Calculated properties

## In2TeMoO8 (Cmmm), (010) surface, 3.5 Å film
r²SCAN+D3(BJ)-ATM results
γ_surf: 0.9 J/m2

## YFePdSi₂ (#119), (100) surface plane, film thickness 11.8 Å
r2SCAN results
remark: doubtful: it includes the strain energy of another functional's geometry
γ_surf: 1.8 J/m2

## Ag₃Br₂Cl₂ (#2), (100) surface plane, film thickness 7.8 Å
mBEEF results
remark: doubtful: it includes the strain energy of another functional's geometry
γ_surf: 0.1 J/m2

## ScHf₄Rh₅ (#123), (110) surface plane, film thickness 4.6 Å
PBEsol results
γ_surf: 1.7 J/m2

## HfTi₃C₂N₂ (#160), (112̄0) surface plane, film thickness 7.7 Å
TM results
remark: doubtful: it includes the strain energy of another functional's geometry
γ_surf: 3.5 J/m2

## Zr₃N₂ (#160), (112̄0) surface plane, film thickness 9.6 Å
PET-OMat-S (machine-learned potential) results
γ_surf: 1.8 J/m2

## Co₂Al (#65), (100) surface plane, film thickness 6.0 Å
PET-OMat-S (machine-learned potential) results
γ_surf: 2.1 J/m2

## InTaO4 (Cmmm), (100) surface, 16.9 Å film
PBEsol results
γ_surf: 2.2 J/m2

## Pb₂CdSe₃ (#164), (101̄0) surface plane, film thickness 10.9 Å
PET-OMat-S (machine-learned potential) results
γ_surf: 0.3 J/m2

## MnCoZn₂ (#139), (100) surface plane, film thickness 5.5 Å
PBEsol results
γ_surf: 1.8 J/m2

## OsSbTe (#14), (010) surface plane, film thickness 9.8 Å
PET-OMat-S (machine-learned potential) results
γ_surf: 0.9 J/m2

## Nb2RuTe4 (C2/m), (110) surface, 3.5 Å film
r²SCAN+SOC results
remark: doubtful: it includes the strain energy of another functional's geometry
γ_surf: 0.8 J/m2

## ScAuIn (P63/mmc), (10-10) surface, 12.4 Å film
SOGGA results
remark: doubtful: it includes the strain energy of another functional's geometry
γ_surf: 1.5 J/m2

## La₂Ag₂SiSn (#156), (112̄0) surface plane, film thickness 4.6 Å
HSE06 results
remark: doubtful: it includes the strain energy of another functional's geometry
γ_surf: 1.0 J/m2

## Ti₈AlSb₂ (#12), (001) surface plane, film thickness 12.7 Å
r2SCAN results
remark: doubtful: it includes the strain energy of another functional's geometry
γ_surf: 1.4 J/m2

## YCu₂Zn (#62), (100) surface plane, film thickness 10.2 Å
r²SCAN+SOC results
γ_surf: 1.5 J/m2

## Au₂AgIn (#119), (100) surface plane, film thickness 4.1 Å
HSEsol+SOC results
remark: doubtful: it includes the strain energy of another functional's geometry
γ_surf: 1.0 J/m2

## CsRbBr₂F₂ (#107), (110) surface plane, film thickness 11.8 Å
MS0 results
remark: doubtful: it includes the strain energy of another functional's geometry
γ_surf: 0.1 J/m2

## Mg₃In₂Ga (#65), (010) surface plane, film thickness 20.4 Å
LDA results
remark: doubtful: it includes the strain energy of another functional's geometry
γ_surf: 0.7 J/m2

## Zr₂NiCu (#11), (001) surface plane, film thickness 11.9 Å
r²SCAN+rVV10+SOC results
remark: doubtful: it includes the strain energy of another functional's geometry
γ_surf: 2.3 J/m2

## BaAuAgGe2 (I-4m2), (100) surface, 6.9 Å film
PET-MAD-S 1.6 (machine-learned potential) results
γ_surf: 0.8 J/m2

## Ag₇Al₃ (#25), (110) surface plane, film thickness 4.7 Å
EAM (force field) results
γ_surf: 0.9 J/m2

## WMn2Ga (Fm-3m), (110) surface, 8.3 Å film
PBEsol results
γ_surf: 2.6 J/m2

## LaInOSe₂ (#129), (101) surface plane, film thickness 7.8 Å
BLYP results
remark: doubtful: it includes the strain energy of another functional's geometry
γ_surf: 0.3 J/m2

## La3Rh2CuIn3 (P-62m), (10-10) surface, 13.0 Å film
vdW-DF2 results
remark: doubtful: it includes the strain energy of another functional's geometry
γ_surf: 0.8 J/m2

## RbAgHgTe₂ (#12), (100) surface plane, film thickness 20.6 Å
PBEsol results
γ_surf: 0.2 J/m2

## Ta₆WMo (#139), (100) surface plane, film thickness 6.9 Å
r2SCAN results
γ_surf: 2.8 J/m2

## WIr (#123), (110) surface plane, film thickness 5.8 Å
HSE06 results
remark: doubtful: it includes the strain energy of another functional's geometry
γ_surf: 4.0 J/m2

## GeTe (#83), (001) surface plane, film thickness 9.9 Å
LDA results
remark: doubtful: it includes the strain energy of another functional's geometry
γ_surf: 0.5 J/m2

## Ba₂CaF₆ (#71), (010) surface plane, film thickness 8.9 Å
PBEsol results
γ_surf: 1.3 J/m2

## MoRh₃Zn₂ (#123), (101) surface plane, film thickness 8.2 Å
HSE06 results
remark: doubtful: it includes the strain energy of another functional's geometry
γ_surf: 2.2 J/m2

## Mo₂RhNi (#47), (110) surface plane, film thickness 4.4 Å
PBEsol results
γ_surf: 2.6 J/m2